At the GGA-PBEsol level, NbVN2 (Imm2) (+2.4% uniaxial strain along [001]) shows a density of states within about 0.2 eV of the Fermi energy of 0.158 states/eV per atom, an average vF of 2.698 10⁵ m/s, a directionally averaged resistivity–mean free path product of 47.89 10⁻¹⁶ Ω m², a strain energy Es of 8.612 meV per atom and a uniaxial stress σ (positive in tension) of 11.89 GPa.